DFT results

[DFT-r2SCAN] Ba5Te3I4 (space group C2/m): density = 4.58 g cm⁻³, E_hull (compound itself excluded from the hull) = 81 meV/atom, atomisation energy per atom = 3.85 eV atom⁻¹
[DFT-PBE] rhombohedral Eu7O5(OH)4 (space group R-3m): density = 6.98 g cm⁻³, atomisation energy per atom = 4.80 eV atom⁻¹, electronic DOS g(EF) = 0.42 per eV per atom
[r2SCAN+D4] monoclinic C5H6S2Cl2 (space group P21/m): density = 1.75 g cm⁻³, E_hull (compound itself excluded from the hull) = 109 meV/atom
[r2SCAN+rVV10] orthorhombic BiInSe3 (space group Pnma): density = 6.81 g cm⁻³, E_hull (compound itself excluded from the hull) = -3 meV/atom, atomisation energy per atom = 3.22 eV atom⁻¹
[DFT-r2SCAN] NaLuS2 (space group I41/amd): density = 5.16 g cm⁻³, atomisation energy per atom = 4.88 eV atom⁻¹
[DFT-r2SCAN] monoclinic La2BeO4 (space group P21/m): density = 6.08 g cm⁻³, E_hull (compound itself excluded from the hull) = 64 meV/atom, atomisation energy per atom = 6.71 eV atom⁻¹
[DFT-r2SCAN] tetragonal H2Si3O6 (space group P43212): density = 2.41 g cm⁻³, E_hull (compound itself excluded from the hull) = 76 meV/atom, atomisation energy per atom = 5.64 eV atom⁻¹
[DFT-r2SCAN] Hg7Ga11Ge7P25 (space group P1): density = 5.36 g cm⁻³, E_hull (compound itself excluded from the hull) = 19 meV/atom
[r2SCAN+rVV10] triclinic Hg4O2BrF (space group P-1): density = 9.86 g cm⁻³, E_hull (compound itself excluded from the hull) = 33 meV/atom, atomisation energy per atom = 2.04 eV atom⁻¹
[DFT-PBE] monoclinic GdLu3S6 (space group P21/m): density = 6.47 g cm⁻³, E_hull (compound itself excluded from the hull) = 5 meV/atom, atomisation energy per atom = 5.50 eV atom⁻¹
[r2SCAN+rVV10] tetragonal Li2FeI4 (space group P-42m): density = 4.01 g cm⁻³, E_hull (compound itself excluded from the hull) = 45 meV/atom, atomisation energy per atom = 2.88 eV atom⁻¹
[DFT-r2SCAN] FePdF6 (space group R-3): density = 4.53 g cm⁻³, E_hull (compound itself excluded from the hull) = 38 meV/atom, atomisation energy per atom = 3.77 eV atom⁻¹
[DFT-r2SCAN] TiVN2 (space group P4/mmm): density = 5.67 g cm⁻³, atomisation energy per atom = 6.36 eV atom⁻¹, electronic DOS g(EF) = 0.34 per eV per atom
[DFT-r2SCAN] orthorhombic Mn3Zn2 (space group Cmcm): density = 6.84 g cm⁻³, E_hull (compound itself excluded from the hull) = 19 meV/atom, atomisation energy per atom = 2.61 eV atom⁻¹, electronic DOS g(EF) = 0.57 per eV per atom
[r2SCAN+rVV10] monoclinic Y2Te3 (space group C2/m): density = 5.33 g cm⁻³, E_hull (compound itself excluded from the hull) = 61 meV/atom, atomisation energy per atom = 4.86 eV atom⁻¹
[r2SCAN+U] rhombohedral KFe7O11 (space group R-3m): density = 4.68 g cm⁻³, E_hull (compound itself excluded from the hull) = 15 meV/atom